DFT results

We ran DFT-r2SCAN on the orthorhombic Ga₈YCa₂ (100) surface [Immm] (top layer Ga8YCa2, then Ga8YCa2) and found that its E_surf is 1.05 J m-2.
When Seᵢ in monoclinic Zn₂TeSe [Cm] is calculated with r2SCAN+rVV10 with HSE06 band edges, the (2+/0) thermodynamic transition level above the valence band edge is 0.22 eV, the (2+/0) thermodynamic transition level below the conduction band edge is 1.89 eV, the (0/2−) thermodynamic transition level above the valence band edge is 2.09 eV and the (0/2−) thermodynamic transition level below the conduction band edge is 0.02 eV.